Crystal & Space group & Theory & Average DOS within approximately ±0.2 eV of the Fermi level [states/eV per atom] \\
\hline
LaYSb2 & No. 123 & revTPSS & 0.132 \\
Hg2Cd2O3Se & No. 123 & PBEsol & 0.176 \\